Computed values

r2SCAN predicts that Sr2Pt4InGa3 [P-4m2] (remark: metallic, and in good metals electrons carry most of the heat) has a ratio of bulk to shear moduli (K/G) of 7.24, a longitudinal sound velocity vL of 3.41 km/s, a sound velocity vT (shear mode) of 1.16 km/s, an average sound velocity of 1.32 km/s, a Debye temperature (ΘD) of 144 K and a theoretical minimum κL of 0.42 W/(m·K).

r2SCAN predicts that magnesium dimolybdate (MgMo₂O₇) [P2₁/c] has a ratio of bulk to shear moduli (K/G) of 1.83, a longitudinal sound velocity vL of 4.03 km/s, a sound velocity vT (shear mode) of 2.27 km/s, an average sound velocity of 2.52 km/s, a Debye temperature (ΘD) of 299 K and a theoretical minimum κL of 0.76 W/(m·K).

r2SCAN gives LaMg8Pd4 [I4/mmm] (remark: metallic, and in good metals electrons carry most of the heat) a ratio of bulk to shear moduli (K/G) of 2.68, a longitudinal sound velocity vL of 4.63 km/s, a sound velocity vT (shear mode) of 2.31 km/s, an average sound velocity of 2.59 km/s, a Debye temperature (ΘD) of 287 K and a theoretical minimum κL of 0.71 W/(m·K).

r²SCAN+rVV10 predicts that Cs3Rb5H8 [R-3m] has a ratio of bulk to shear moduli (K/G) of 1.47, a longitudinal sound velocity vL of 2.71 km/s, a sound velocity vT (shear mode) of 1.62 km/s, an average sound velocity of 1.79 km/s, a Debye temperature (ΘD) of 175 K and a theoretical minimum κL of 0.36 W/(m·K).

r2SCAN predicts that Sr₂PdIn₃ [P6₃/mmc] (remark: metallic, and in good metals electrons carry most of the heat) has a ratio of bulk to shear moduli (K/G) of 1.74, a longitudinal sound velocity vL of 3.67 km/s, a sound velocity vT (shear mode) of 2.09 km/s, an average sound velocity of 2.32 km/s, a Debye temperature (ΘD) of 233 K and a theoretical minimum κL of 0.50 W/(m·K).

r2SCAN gives RhCuGa₂ [I4̄m2] (remark: metallic, and in good metals electrons carry most of the heat) a ratio of bulk to shear moduli (K/G) of 2.97, a longitudinal sound velocity vL of 5.03 km/s, a sound velocity vT (shear mode) of 2.43 km/s, an average sound velocity of 2.73 km/s, a Debye temperature (ΘD) of 341 K and a theoretical minimum κL of 0.97 W/(m·K).

r2SCAN gives SrIrIn₄ [Pmma] (remark: metallic, and in good metals electrons carry most of the heat) a ratio of bulk to shear moduli (K/G) of 1.69, a longitudinal sound velocity vL of 3.74 km/s, a sound velocity vT (shear mode) of 2.15 km/s, an average sound velocity of 2.39 km/s, a Debye temperature (ΘD) of 246 K and a theoretical minimum κL of 0.53 W/(m·K).

r2SCAN gives Hf₂BC [Cmcm] (remark: metallic, and in good metals electrons carry most of the heat) a ratio of bulk to shear moduli (K/G) of 1.32, a longitudinal sound velocity vL of 5.98 km/s, a sound velocity vT (shear mode) of 3.67 km/s, an average sound velocity of 4.05 km/s, a Debye temperature (ΘD) of 515 K and a theoretical minimum κL of 1.4 W/(m·K).

r2SCAN predicts that MgZr₂Ni₂ [P4/mbm] (remark: metallic, and in good metals electrons carry most of the heat) has a ratio of bulk to shear moduli (K/G) of 2.43, a longitudinal sound velocity vL of 5.38 km/s, a sound velocity vT (shear mode) of 2.77 km/s, an average sound velocity of 3.10 km/s, a Debye temperature (ΘD) of 359 K and a theoretical minimum κL of 0.92 W/(m·K).

r²SCAN+rVV10 gives CaSb₂F₁₂ [C2] a ratio of bulk to shear moduli (K/G) of 1.85, a longitudinal sound velocity vL of 2.86 km/s, a sound velocity vT (shear mode) of 1.60 km/s, an average sound velocity of 1.78 km/s, a Debye temperature (ΘD) of 220 K and a theoretical minimum κL of 0.58 W/(m·K).

r2SCAN gives Ni₆Zn₂B [Fm3̄m] (remark: metallic, and in good metals electrons carry most of the heat) a ratio of bulk to shear moduli (K/G) of 3.07, a longitudinal sound velocity vL of 5.75 km/s, a sound velocity vT (shear mode) of 2.74 km/s, an average sound velocity of 3.08 km/s, a Debye temperature (ΘD) of 417 K and a theoretical minimum κL of 1.3 W/(m·K).

r2SCAN predicts that Au₁₀In₃ [P6₃/m] (remark: metallic, and in good metals electrons carry most of the heat) has a ratio of bulk to shear moduli (K/G) of 7.24, a longitudinal sound velocity vL of 3.11 km/s, a sound velocity vT (shear mode) of 1.06 km/s, an average sound velocity of 1.21 km/s, a Debye temperature (ΘD) of 136 K and a theoretical minimum κL of 0.42 W/(m·K).